Simulation summary

Q: What does PBEsol ΔSCF on r2SCAN+rVV10 geometries give for a Hf atom (in C3H8HfN; bonded to N, and to 4 O of the surface) of the adsorbed product of the step O-H* + (O)2Hf(NEtMe)2* → (O)3Hf(NEtMe)* + HNEtMe (earlier: Hf(NEtMe)4 binds at O-H and loses NEtMe as HNEtMe, then the grafted group loses NEtMe as HNEtMe to another O-H) on hydroxylated m-HfO2(001) slab with 7.6 bridge-bonded OH per nm² of surface (at a coverage of 0.95/nm²) (remark: not checked against measurements; the product may have lower forms; less sure for a transition metal in a compound)?
A: The core-level Hf 4f7/2 binding-energy shift (relative to Hf bonded to 4 N in gaseous Hf(NEtMe)4) is 0.77 eV.

Task: estimate the HSE06 on r2SCAN geometries result for an In atom (bonded to 6 O; 2.25 Å from the defect) at an O vacancy with one H 3.9 Å away (charge -1; as H on metal; the missing O was bonded to 1 In, 2 Ga and 1 Zn; the metals nearest to the vacant site are Ga at 1.8 Å, In at 2.0 Å, In at 2.2 Å, Zn at 2.5 Å and In at 3.2 Å) in amorphous multicomponent oxide with In, Ga and Zn cations in a mole ratio of 1:2:1 (remark: such values missed their lab check, which had only other elements; a learned potential made the glass; the structure isn't a minimum in HSE06; metals trap two of the electrons, and in HSE06 such forms are almost never as stable as charge +1).
Answer: quadrupole coupling C_Q of ¹¹⁵In -140 MHz

Q: What does r2SCAN+rVV10 give for the reaction OH(surface) + 1/2 Cl2(g) → Cl(surface) + 1/2 O2(g) + 1/2 H2(g) on α-quartz SiO2(10-10) with 7.6 vicinal silanols per nm², after replacing 7.6 OH per nm² by Cl (1.31 nm² surface cell) (remark: not checked against measurements)?
A: The mean reaction energy (from zero up to this coverage) is 1.94 eV.

Q: What does r2SCAN+rVV10 give for the ligand transfer F* + B(CH3)3 → CH3* + BF(CH3)2, which hands CH3 to the added Al atom (originally bonded to 5 F) on α-AlF3(01-12) with an added AlF3 monomer (1.92 nm² surface cell)?
A: The zero-point correction to the adsorption energy before reaction is 0.08 eV.

Task: estimate the r2SCAN ΔSCF on r2SCAN+rVV10 geometries result for an F atom (bonded to 3 Co of the surface; one of 2 alike) of the adsorbed product of the step WF5* → WF4* + F* (earlier: WF6 dissociates at its bond to F) on adsorbate-free Co(0001) (at a coverage of 1.19/nm²) (remark: not checked against measurements; the product may have lower forms).
Answer: core-level F 1s binding-energy shift (relative to F bonded to W in gaseous WF6, after adding the adsorbate-free surface's work function) -4.63 eV, initial-state part of the F 1s shift (relative to F bonded to W in gaseous WF6, after adding the adsorbate-free surface's work function) -1.51 eV and final-state (screening) part of the F 1s shift (relative to F bonded to W in gaseous WF6, after adding the adsorbate-free surface's work function) -3.12 eV

Q: What does LAK on r2SCAN geometries give for an In atom (neighbours O at 2.04, 2.10, 2.13, 2.16 and 2.23 Å; nearest metal In at 3.04 Å; 4.28 Å from the defect) at an O vacancy (charge +1; the missing O was bonded to 2 In, 1 Ga and 1 Zn; nearest metals Ga at 2.2 Å, Zn at 2.2 Å, In at 2.4 Å, In at 2.7 Å and In at 3.2 Å) in amorphous In-Ga-Zn oxide (In:Ga:Zn = 2:1:1) (remark: not checked against measurements; a learned potential made the glass; the isotropic part lacks core polarization; this form is never the stable one in HSE06)?
A: The isotropic ¹¹⁵In hyperfine coupling is 38.6 MHz, the principal ¹¹⁵In hyperfine value (smallest in size) is 37.8 MHz, the principal ¹¹⁵In hyperfine value (middle in size) is 38.0 MHz and the principal ¹¹⁵In hyperfine value (largest in size) is 40.0 MHz.

Q: What does rev-vdW-DF2 give for an ordered monolayer of the alcohol C8H18O (R-OH → RO* + H*, R = octyl, H* on a surface anion) on clean AlN(10-10) surface (molecules packed at 2.59 per nm², 2 to a cell)?
A: The number of gauche bonds in the tails is 0 per cell, the mean number of bonds to the surface is 1 per molecule and the mean bond length from the molecule's O to the surface's Al is 1.75 Å.

Q: What does transition-state theory on HSE06-D3(BJ)//r2SCAN+rVV10 with a ωB97M-V cluster correction give for the etch step (*Ge)2(*GeH)Ge(OH) + HF(g) + HF(g) → (*Ge)2(*GeH)GeF + HF(g) + H2O(g) (HF replacing OH, with a second HF as the proton's relay) on Ge(100)-(2×1) saturated with coadsorbed OH and H (one of each per dimer, OH in a same-side arrangement along the row) (Ge with initial-state bonds to O at 1.80 Å and to Ge at 2.44, 2.45 and 2.52 Å, 1.80 Å bond cleaving, in a 1.28 nm² cell) (remark: r2SCAN+rVV10 missed its lab check on barriers; the products lie above the transition state)?
A: The log10 of the rate constant of crossing the barrier in s⁻¹ (from the adsorbed state, 25 °C) is 1.3, the log10 of the rate constant of crossing the barrier in s⁻¹ (from the adsorbed state, 250 °C) is 6.4 and the log10 of the rate constant of crossing the barrier in s⁻¹ (from the adsorbed state, 600 °C) is 9.2.

Task: estimate the HSE06 + one-dimensional multiphonon theory result for a Fe interstitial defect (Fe_i) in alpha-Al2O3 [R-3c] (total spin moment of 2 μB in the +2 charge state and 3 μB in the +1 charge state, with a metastable structure in the +2 charge state) (remark: a lower electronic state was found; other routes probably dominate; depends on where the coupling is taken; such values missed their lab check badly, and real capture can be far faster).
Answer: direct multiphonon capture cross-section at 300 K (electron capture at charge +2) 5.9e-20 cm², direct multiphonon capture cross-section at 150 K (electron capture at charge +2) 5.9e-20 cm², direct multiphonon capture cross-section at 450 K (electron capture at charge +2) 1.5e-19 cm², direct multiphonon capture coefficient at 300 K (electron capture at charge +2) 1.1e-12 cm³/s and activation energy of the capture cross-section near 300 K (electron capture at charge +2) 0.03 eV

Task: estimate the HISS result for a vacant Ge site (VGe) in α-quartz GeO2 (total spin moment of 1 μB in the -1 charge state and 0 μB in the -2 charge state, with a metastable structure in the -1 charge state) (remark: one charge is never the lowest (negative U); such values missed their lab check).
Answer: relaxation energy (charge -1, from the geometry of charge -2) 2.41 eV and relaxation energy (charge -2, from the geometry of charge -1) 1.84 eV

Task: estimate the RPBE ΔSCF on r2SCAN+rVV10 geometries result for a C atom (in C12H9Co2O6; bonded to O and Co, and to 3 Ru of the surface; one of 2 alike) of reacted dicobalt hexacarbonyl tert-butylacetylene (split into C12H9Co2O6 (on O and Ru) and H (on Ru)) on 0.25 ML O(hcp)/Ru(0001)-(2×2) (at a coverage of 0.57/nm²) (remark: its lab check passed, but had no case like this; other products may be lower).
Answer: core-level C 1s binding energy (from the Fermi level, calibrated to one measured line) 285.31 eV

Q: What does DFT-HSE06 give for Ga-site Fe paired with Ga-site Sn (FeGa–SnGa) in beta-Ga2O3 (charge +1, spin 5/2, on the Ga site with 6 O at a mean 2.00 Å and the Ga site with 6 O at a mean 2.00 Å, about C1 symmetry, nucleus: O with 3 Ga at 1.87 to 2.08 Å and 1 Fe at 2.12 Å, 2.12 Å from the atom with the most spin)?
A: The principal ¹⁷O hyperfine value (smallest in size) is -6.74 MHz, the principal ¹⁷O hyperfine value (middle in size) is -6.88 MHz, the principal ¹⁷O hyperfine value (largest in size) is -14.7 MHz and the core-polarization part of the isotropic ¹⁷O hyperfine coupling is 1.90 MHz.

Q: What does PBE0-D3(BJ)/SMD//B3LYP-D4 give for the scission of the Si-N bond of Si(NH2)3-NH2 (a Si3N4 model cluster) by OH⁻ in aqueous solution (2 extra explicit H2O, [etchant] = 1 M, associative pathway) (remark: this method missed its lab check; in ωB97M-V/SMD it lies below a neighboring minimum, so is no barrier from that side)?
A: The Gibbs energy of the second transition state relative to the separated reactants (H transfer, 25 °C) is 37.9 kJ/mol.

Q: What does DFT-HSE06 give for N-site O paired with a vacant B site (ON–VB) in hexagonal BN (at the measured lattice, charge -1, spin 1/2, about C2v symmetry, nucleus: B with 3 N at 1.40 to 1.49 Å, 1.4 Å from the atom with the most spin, mean of 2 alike) (remark: in a test radical the isotropic part was over 25% off the all-electron value)?
A: The isotropic ¹¹B hyperfine coupling a is 9.22 MHz and the axial ¹¹B hyperfine coupling b (A∥ = a + 2b) is 5.24 MHz.

Q: What does PBEsol on HSE06 geometries give for Si-site Sc paired with Si-site Ti (ScSi–TiSi) in 4H-SiC [P63mc] (4H polytype, charge 0, spin 1/2, on the quasi-cubic site of Si and the quasi-cubic site of Si, about C1 symmetry, nucleus: C with 3 Si at 1.86 to 1.88 Å and 1 Sc at 2.17 Å, with the most spin)?
A: The isotropic ¹³C hyperfine coupling a is 32.5 MHz, the axial ¹³C hyperfine coupling b (A∥ = a + 2b) is 31.6 MHz and the net spin on the atom (in its Voronoi cell) is 0.337 electrons.

Q: What does r2SCAN+rVV10 give for non-polar orthorhombic (Pbcn) HfO2 with N on 1.56% of the anion sites and H on 1.56% of the anion sites (variable-cell relaxation to zero stress, Hf32O62NH supercell)?
A: The volume per cation site is 36.44 Å³.

Q: What does r2SCAN on HSE06 geometries give for a vacant O site paired with a vacant O site (VO–VO) in ZrSiO4 [I41/amd] (charge -3, spin 1/2, about C1 symmetry, nucleus: Zr with 6 O at 2.20 to 2.68 Å and 1 Zr at 3.09 Å, with the most spin) (remark: hardly checked against measurements for such a metal; much of the isotropic part may be the PAW potential's error; the isotropic part is numerically unsure by about 3 MHz; the orbital term is left out, and may be large; the isotropic part lacks core polarization; in a test radical the isotropic part was over 25% off the all-electron value)?
A: The isotropic ⁹¹Zr hyperfine coupling a is 58.4 MHz.

Task: estimate the PBEsol on rescaled r2SCAN geometries result for F trapped at a vacancy of Ni in NiSi2 [Fm-3m] (F next to 2 Si, one Si atom moved from its own site to a site of Ni, including the vacancy's formation, F taken from HF with release of H2, removed Ni referred to the pure element) (remark: not checked against measurements).
Answer: solution energy (without zero-point energy) 4.27 eV and solution energy (with zero-point energy from r2SCAN) 4.22 eV

Q: What does DFT-PBEsol give for NaCl-type MgO supercell (16 f.u.) with 1 Sc substituting for Mg and 1 N substituting for O (lowest-energy arrangement found, stress-free, space group I4mm, pseudocubic axes with a ≤ b ≤ c, single domain at 0 K, clamped strain) (remark: not checked against measurements; r2SCAN+rVV10 misses the rise in permittivity seen in real (Be,Mg)O films)?
A: The permittivity between fields of ±1 MV/cm (along c) is 11.7, the polarization induced by 1 MV/cm (along c) is 0.94 μC/cm² and the energy density stored at 1 MV/cm (along c) is 0.47 J/cm³.

Q: What does DFT-r2SCAN give for an added Rh atom in a-La2O3 (EF − E_VBM = Eg/2) (remark: not checked against measurements; a learned potential made the glass)?
A: The most stable charge state is 1 e.

Task: estimate the DFT-r2SCAN result for N on C's site with added H near the interface of SiO2 on the polar faces of 4H-SiC (3.9 Å into the 4H-SiC from interface 1, the Si face, (0001), of 4H-SiC against SiO2) (remark: one site in one model; the passivant doesn't stay bonded at the defect; its depth differs with its charge; the same calculation in HSE06 missed its lab check).
Answer: transition level above valence band of 4H-SiC (+2/0) 0.77 eV

Task: estimate the r2SCAN molecular dynamics result for the recoil ejection of Mo from the surface of Mo(110)-(2×1)-O, 0.5 ML O in threefold hollow sites (0 K, 1.12 nm² cell, one trajectory: Mo kicked outward along the normal with 11.75 eV, 10 Mo-Mo and 2 Mo-O bonds to the surface, 1.12 Å below the topmost atom).
Answer: kinetic energy of the Mo along the normal (at 10.6 fs) 10.19 eV, kinetic energy of the Mo along the normal (at 23.12 fs) 8.12 eV, kinetic energy of the Mo along the normal (at 36.78 fs) 7.00 eV, kinetic energy of the Mo along the normal (at 49.12 fs) 5.84 eV, kinetic energy of the Mo along the normal (at 65.78 fs) 4.36 eV and kinetic energy of the Mo along the normal (at 83.78 fs) 3.09 eV

Task: estimate the RPBE//rev-vdW-DF2 result for the reaction AlH(CH3)2* → Al(CH3)2* + H* on Al/Sc-terminated Al3Sc(111) precovered with 8.6 Cl per nm² (1.16 nm² cell) (remark: the saddle has no imaginary mode on a rigid slab; the layer rearranges into a higher form than its reference, and a lower one may exist; it binds differently on the clean surface; the top lies below the separated reactants or products).
Answer: energy of the transition state less that on the clean surface, both relative to the gas 0.67 eV

Q: What does HSE06-D3(BJ)//r2SCAN+rVV10 give for the reaction PH2C(CH3)3(g) → PHC(CH3)3* + H* (dissociative adsorption; PHC(CH3)3 goes to the Ga atom and H to the As atom) at the two atoms of one dimer (bare Ga and bare As) on clean (001) surface of GaAs in the c(4×4)α reconstruction (middle dimer in its block, cell area 1.28 nm²) (remark: not checked against measurements)?
A: The adsorption energy before reaction (negative if bound) is -1.53 eV and the reaction energy (from the separated reactants to the product) is -0.88 eV.

Task: estimate the LAK on r2SCAN geometries result for a Zn atom (bonded to 4 O; to 5 O without the defect; 3.47 Å from the defect) at interstitial H (charge -1; as a hydroxyl; nearest metals Zn at 2.3 Å, Zn at 2.4 Å, In at 2.8 Å, Zn at 3.0 Å and In at 3.0 Å) in indium zinc oxide (amorphous, 1 In per 2 Zn) (remark: such values missed their lab check; a learned potential made the glass; it may ionize in a larger cell; metals trap two of the electrons, and in HSE06 such forms are almost never as stable as charge +1; the sign means little, as η is near 1).
Answer: quadrupole coupling C_Q of ⁶⁷Zn 21.1 MHz

Q: What does DFT-HSE06 give for a Ga substitutional paired with a S substitutional (GaSi–SSi) in diamond cubic Si [Fd-3m] (charge 0, spin 1/2, about C3v symmetry, nucleus: Ga with 3 Si at 2.38 Å and 1 S at 2.59 Å, part of the defect, 4.0 Å from the atom with the most spin) (remark: probably depends on the cell's size; the isotropic part lacks core polarization)?
A: The principal ⁶⁹Ga hyperfine value (smallest in size) is 1.82 MHz, the principal ⁶⁹Ga hyperfine value (middle in size) is 1.82 MHz and the principal ⁶⁹Ga hyperfine value (largest in size) is 17.3 MHz.

Task: estimate the ωB97M-V//r2SCAN+rVV10 result for ZrCl4 on GaN(0001) covered by Cl at three-quarters of a monolayer, counted per top Ga atom (0.95 intact molecules per nm²) (remark: not checked against measurements; the slab has an unscreened polarization field; a bond of the surface opens).
Answer: adsorption energy (negative if bound) -0.66 eV

Task: estimate the r2SCAN+rVV10//rev-vdW-DF2 result for the reaction HfH(NH2)F* → Hf(NH2)F* + H* on Hf/N-terminated HfN(100) (remark: the same calculation in rev-vdW-DF2 missed its lab check).
Answer: activation barrier from the adsorbed reactant 0.70 eV

Q: What does r2SCAN+rVV10 give for the etch step *Zn + *OH + HF(g) + NH3(g) → *Zn-F + H2O(g) + NH3(g) (HF turning OH into H2O, with NH3 as the proton's relay) on hydroxylated wurtzite ZnO(0001), with 5.6 bridging OH per nm² (1.08 nm² cell) (remark: the polar slab has an unscreened field)?
A: The length of the new Zn-F bond in the product is 1.89 Å.

Q: What does r2SCAN+rVV10 give for a C atom (bonded to H, O and 2 C) of intact adsorbed iPrOH on pristine (101) facet of anatase TiO2 (at a coverage of 0.86/nm²)?
A: The bond length C-H is 1.09 Å, the bond length C-O is 1.46 Å, the bond length C-C is 1.51 Å and the height above the adsorbate-free surface's top heavy atom is 2.2 Å.

Task: estimate the HSE06 (relaxed in HSE06) result for H_i in a-Al-Sn-Zn-O (Al:Sn:Zn = 1:2:4) (EF = E_CBM, μ = ½E(H2)) (remark: a learned potential made the glass; not checked against measurements).
Answer: standard deviation over sites of the formation energy (charge +1) 0.32 eV and standard deviation over sites of the formation energy (charge -1, counting only the hydride at -1) 0.40 eV

Q: What does HSE06 ΔSCF give for an N atom (bonded to 3 Ga at 1.90 to 1.92 Å and 1 Hf at 2.61 Å; 0.0 Å from the defect's centre; 0.9 Å into the GaN from the interface at the N face (000-1) of GaN) at an N dangling bond (backed by three Ga) (charge -1; 0.9 Å into the GaN from the interface at the N face (000-1) of GaN) in a stack of HfO2/GaN(0001) stack (remark: atoms' shifts narrowly missed their lab check; one small model of the interface)?
A: The core-level N 1s binding-energy shift (relative to the mean line inside the GaN without the defect) is -1.09 eV.